## monoclinic InAl3Si2S2 (space group C2, #5)
LDA results
remark: doubtful: it includes the strain energy of another functional's geometry
mixing energy relative to Al2SiS and In2SiS in the I-42d structure: -4.714 meV/atom